r²SCAN+U+rVV10 run on tetragonal MnK2F5 [P4/mmm, tetragonal] finished: ρ = 2.85 g/cm³, E_compound − E_competing phases = 17 meV/atom; vs experiment: MnK2F5 (phase not stated): density = 2.985 g/cm³ (298 K)